Computed values

formula & symmetry & theory & remark & result \\
\hline
La3YAs4 & Cmmm, No. 65 & r2SCAN+rVV10 & - & solar absorptance αs (opaque) 64 %; daylight transmittance of a 10 nm film 45 %; hyperbolic window width 0.00 eV; average interband dielectric loss factor ε″ over the 800–2500 nm band 9.1 \\
Sr3FeSn2O9 & P-3m1, No. 164 & r2SCAN+U & - & heat of formation -2.4 eV/atom \\
C13H9Cu2N3O4 & Pc, No. 7 & r2SCAN+rVV10 & - & mean atomic volume 10 Å³/atom \\
BiPtSe & P2_13, No. 198 & r²SCAN & - & occupation n_4p per Se atom 4.4; selenium 4p band centre (filled states only, Fermi level at zero) -4.11 eV \\
Zr4Co2In3Sn2 & P2/m, No. 10 & r²SCAN & - & net magnetization 0.0 Bohr magnetons per atom \\
YAu2Sb & I4/mmm, No. 139 & r²SCAN & - & electronic density of states N(EF) with SO coupling 0.38 per eV per atom \\
C10H14CoN8O2 & P-1, No. 2 & r2SCAN+rVV10 shifted to the HSE06 gap & - & RI at 589 nm (17° from the c axis) 1.55; index of refraction at 589 nm along a principal axis tilted 38° from a 1.60; refractive index at 589 nm in a direction 10° from the b axis 1.81 \\
Pa8TiS17 & C2/m, No. 12 & r²SCAN & - & Ti magnetic moment 0.81 μ_B \\
SrCoNi2 & R-3m & r²SCAN & - & elastic tensor component C11 179 GPa; elastic tensor component C12 50.9 GPa; elastic tensor component C13 25.6 GPa; elastic tensor component C33 117 GPa; elastic tensor component C44 13.7 GPa; elastic tensor component C14 7.0 GPa \\
C17H14Cu2I2NP & P-1 & r2SCAN+rVV10 & - & energy separation ΔE to the next valence band 0.02 eV \\
Ca2MnO4 & Cmce, No. 64 & r2SCAN+U & - & average Ca Bader charge 1.58 e; average Mn Bader charge 2.01 e; average O Bader charge -1.29 e \\
VF3 & I4_1/a, No. 88 & r2SCAN+U & - & ab-plane hole mass 5.9 m₀; c-axis hole mass mh,c 5.2 m₀ \\
Tl2Ta2O7 & Fd-3m, No. 227 & r²SCAN & - & heat of formation -2.3 eV/atom \\
K3Tl5Br8 & R-3m, No. 166 & r2SCAN+rVV10 & - & CBM effective mass 0.51 m₀ \\
CoFe2(AsO4)2(OH)2·4H2O & P21/c & r2SCAN+U & - & Co magnetic moment 2.62 μ_B \\
Co2AlGe2 & P-3m1, No. 164 & r²SCAN & - & Co 3d partial density of states at the Fermi level per eV per Co atom 0.54; Al 3p partial density of states at the Fermi level per eV per Al atom 0.11; Ge 4s partial density of states at the Fermi level per eV per Ge atom 0.062; Ge 4p partial density of states at the Fermi level per eV per Ge atom 0.12 \\
CoPd2Pt & P4mm, No. 99 & r²SCAN & - & Re εr at 633 nm wavelength -17; imaginary part of the dielectric function at 633 nm 22 \\
PdSi2 & Cmce, No. 64 & r²SCAN & - & crystal density 5.83 g cm⁻³ \\
EuGe & Cmcm, No. 63 & r²SCAN & - & modulus of the germanium nuclear quadrupole coupling e²Qq/h 51.8 MHz; highest Ge NQR frequency 8.36 MHz \\
Sr2Rh3PtGa4 & P-4m2 & r²SCAN & - & ε2 at 0.5 eV excluding the intraband (Drude) term 65; ε2 at 0.75 eV excluding the intraband (Drude) term 58; ε2 at 1 eV excluding the intraband (Drude) term 44; ε2 at 1.25 eV excluding the intraband (Drude) term 35; ε2 at 1.5 eV excluding the intraband (Drude) term 26; ε2 at 2 eV excluding the intraband (Drude) term 16 \\
Hf3Si & Pm-3n, No. 223 & r²SCAN & metallic, and in good metals electrons carry most of the heat & Pugh's ductility index (B/G) 2.10; longitudinal sound velocity vL 4.08 km s⁻¹; speed of sound (transverse waves) 2.20 km s⁻¹; mean sound velocity vm 2.46 km s⁻¹; Debye temperature 272 K; κph,min 0.65 W m-1 K-1 \\
SrCu2P4 & Fddd, No. 70 & r²SCAN & - & resistivity–mean free path product along the worst axis 96.6 ×10⁻¹⁶ Ω m² \\
TeOF2 & P2_1, No. 4 & r2SCAN+SOC & - & spin splitting of the valence band 6 meV; coefficient α of the SOC-induced valence-band spin splitting 0.07 eV Å; energy separation of the spin-split conduction bands 90 meV; conduction band spin splitting parameter αc 0.38 eV Å \\
YCoSi3 & Cmmm, No. 65 & r²SCAN & - & average Y Bader charge 1.68 e; average Co Bader charge -1.08 e; average Si Bader charge -0.20 e \\
Sr2ZrO4 & Pbam, No. 55 & GW (G₀W₀@r2SCAN) & - & calculated smallest direct band-gap energy Eg,dir 5.74 eV; QP weight at the VBM 0.77; Z(CBM) 0.83; calculated SOC-corrected band gap 5.74 eV; calculated lowest direct bandgap including spin-orbit interaction 5.74 eV \\
NbVAs & Pnma, No. 62 & r²SCAN & - & average Nb Bader charge 0.86 e; average V Bader charge 0.70 e; average As Bader charge -1.56 e \\
SmPd2Si & Pnma, No. 62 & r²SCAN & - & mean atomic volume 18 Å³/atom \\
Y3Al4Sn2 & C2/m, No. 12 & r²SCAN & - & mean atomic volume 23 Å³/atom \\
NH4NiGa2(PO4)3·2H2O & C2/c & r2SCAN+U shifted to the HSE06 gap & - & n(589 nm, E ⊥ ab) 1.59; index of refraction along a at a wavelength of 589 nm 1.61; index of refraction along b at a wavelength of 589 nm 1.63 \\
Ba8Pd3Au2 & Cmmm & r²SCAN & - & average Ba Bader charge 1.03 e; average Pd Bader charge -1.60 e; average Au Bader charge -1.74 e \\
HfFeB2 & Pnma, No. 62 & r²SCAN & - & average Hf Bader charge 1.77 e; average Fe Bader charge -0.08 e; average B Bader charge -0.85 e \\
Ca3UO6 & P2_1/c, No. 14 & r²SCAN & - & average Ca Bader charge 1.60 e; average U Bader charge 2.93 e; average O Bader charge -1.29 e \\